rSCAN gives SnGeS3Se (space group P1) (+3% biaxial strain in the (001) plane, other dimensions held) (remark: doubtful) a reciprocal of the direction-averaged inverse hole effective mass of 1.269 mₑ.